DFT results

Calculations on BaB2SiSe6 (space group P1) with PET-MAD-S 1.6 (machine-learned potential) yield a bulk elastic modulus of 39 GPa.
With DD-PBE0, we obtain for ordered AgIn0.5Ga0.5SeTe (space group C2) (+3% biaxial strain in the (001) plane, other dimensions held) a calculated VBM–CBM gap of 0.75 eV.
Calculations on ordered Zr0.5Hf0.5O2 (space group I41/a) with PET-OMAD-S (machine-learned potential) yield a volume per atom of 11.0 Å^3/atom.
Calculations on ordered MgS0.8Te0.2 (space group I-4m2) with HSE06 (remark: without LO-TO splitting) yield a highest phonon wavenumber at q = 0 (without LO–TO splitting) of 390 1/cm.
With GGA-PBEsol, we obtain for ordered Mg0.25Cd0.25Zn0.5Se (space group P-42m) a lowest zone-center optical phonon frequency (negative if imaginary) of 51.69 1/cm.
With r²SCAN, we obtain for CdPb2S3 (space group Immm) (+1.6% biaxial strain in the (001) plane) a volume per atom of 25.0 Å^3/atom.
With GGA-PBEsol, we obtain for TiTaW6 (space group Amm2) (remark: without LO-TO splitting) a highest phonon wavenumber at q = 0 (without LO–TO splitting) of 302 1/cm.
With r²SCAN, we obtain for Na2HgBrCl3 (space group Amm2) a formation energy of -1.50 eV atom⁻¹.